## LaRuVSi2 in I-4m2
PET-OMat-S (machine-learned potential) results
bulk modulus K: 116 GPa

## Cu5AgNi2 in I4/mmm
DFT-r2SCAN results
bulk modulus K: 165 GPa

## Li2GeSe3 in Cm
DFT-r2SCAN results
bulk modulus K: 23 GPa

## Cu5Co3Ni6 in Cm
PET-OMat-S (machine-learned potential) results
bulk modulus K: 179 GPa

## Cd7MgS7Se in R3m
SevenNet-l3i5 (machine-learned potential) results
bulk modulus K: 52 GPa

## Nb2AuAl3 in R-3m, constrained to the Nb2NiAl3 lattice
DFT-PBEsol results
bulk modulus K: 230 GPa

## Cu2TlAlSe4 in Ama2
MACE-MPA-0 (machine-learned potential) results
bulk modulus K: 47 GPa

## LaMo2SiGeC in P4mm
DFT-PBEsol results
bulk modulus K: 174 GPa

## Zr2NbCo2 in Immm
HISS results
bulk modulus K: 170 GPa

## Zn2InBi2 in I4/mmm
DFT-PBEsol results
bulk modulus K: 40 GPa

## PtSTe in F-43m
SevenNet-0 (machine-learned potential) results
bulk modulus K: 24 GPa

## MgBeMn2Te4 in R3m
DFT-r2SCAN results
remark: not the ground state
bulk modulus K: 43 GPa

## MnCu3 in Pm-3m
DFT-r2SCAN results
remark: not the ground state
bulk modulus K: 131 GPa

## Y4AlSiNO8 in P21/c
MACE-MPA-0 (machine-learned potential) results
bulk modulus K: 132 GPa

## K8NaLi3As4 in Imm2
PET-MAD-S 1.6 (machine-learned potential) results
bulk modulus K: 17 GPa

## Cd8Cu in C2/m
PET-OMat-S (machine-learned potential) results
bulk modulus K: 41 GPa

## CoCu5 in C2/m
EAM (force field) results
bulk modulus K: 132 GPa

## Hf2MoCd in P4/mmm
DFT-r2SCAN results
bulk modulus K: 124 GPa

## Rb2MgPo2 in Ibam
PET-MAD-S 1.6 (machine-learned potential) results
bulk modulus K: 16 GPa

## Hf4TeSe3 in Cc, Cc order with 50% unlike pairs
PET-MAD-S 1.6 (machine-learned potential) results
bulk modulus K: 119 GPa

## Ta4Au in Fmmm
EAM (force field) results
remark: doubtful: it relaxed to a cell whose proportions differ from the given one's by over 8%
bulk modulus K: 168 GPa

## B3Al4As6Sb in Imm2
PET-MAD-S 1.6 (machine-learned potential) results
bulk modulus K: 84 GPa

## Ti12AlSi5C6 in P-62m
PET-OMAD-S (machine-learned potential) results
bulk modulus K: 158 GPa

## Ni5PdIn2 in I4/mmm
SevenNet-l3i5 (machine-learned potential) results
bulk modulus K: 139 GPa

## MgCdGe in F-43m
DFT-PBEsol results
bulk modulus K: 54 GPa

## Cd2HfZrN4 in P2/m, constrained to the Mg2HfZrN4 lattice
HISS+SOC results
bulk modulus K: 329 GPa

## Fe5Pt4Pd in Pmmm
MACE-MPA-0 (machine-learned potential) results
bulk modulus K: 198 GPa

## Ca2Co2Cu in Immm
DFT-PBEsol results
bulk modulus K: 70 GPa

## Co3Pt2Al3 in R-3m
EAM (force field) results
bulk modulus K: 137 GPa

## Pt5Ni4Cu in P4/mmm
PET-OMat-S (machine-learned potential) results
bulk modulus K: 206 GPa

## BaAgNiAl5 in C2/c
MACE-MPA-0 (machine-learned potential) results
bulk modulus K: 70 GPa

## VCu3 in Fm-3m
DFT-HSE06 results
bulk modulus K: 158 GPa